Simulation summary

- CaCdC2O6 (R-3, #148): MACE-MPA-0 (machine-learned potential) mixing enthalpy with respect to R-3c CaCO3 and R-3c CdCO3 5.114 meV/atom